Crystal  Space group  Functional  Mean Bader effective charge QB of Y [e]  Mean Bader effective charge QB of Pd [e]  Mean Bader effective charge QB of Ag [e]
Y8PdAg2  C2/m, monoclinic  r2SCAN meta-GGA  1.08  -3.13  -2.76